formula & space group & system & functional & remark & ΔE relative to the C2 ordered structure (100% unlike pairs) [meV per atom] \\
\hline
ordered SnS0.5Se0.5Te & P2, No. 3 & - & r²SCAN & doubtful: it includes the strain energy of another functional's geometry & 0.677 \\
YLaSi2O7 & C2/m, No. 12 & C2 order with 67% unlike pairs & AM05 & doubtful: it includes the strain energy of another functional's geometry & 1.298 \\
ordered In0.5Al0.25Ga0.25S & C2, No. 5 & C2 order with 33% unlike pairs & HSE06 & doubtful: it includes the strain energy of another functional's geometry & -1.063 \\